[HSE06] Ru2LaSb2, slab cut parallel to the (101) plane, approximately 8 Å thick, indexed in the ordered unit cell, with P on the outermost Sb sites: calculated energy band gap = 0.00 eV